Computed values

crystal  symmetry  case  theory  result
Mg2ZnSe2S  Cmc21  (310) surface  r²SCAN  surface energy σ 0.50 J m-2
monoclinic VO2  C2, No. 5  transition: Curie  HSE06 fit to orders, Monte Carlo  Curie temperature TC from exchange parameters fitted to HSE06 energies of magnetic configurations 35 K
trigonal Ti2VC3  P-3m1, No. 164  -  r²SCAN  shear elastic modulus 211 GPa; E-modulus 507 GPa
rhombohedral YNb2Fe9  R-3m, No. 166  -  r²SCAN  volume per atom 14.0 Å3/atom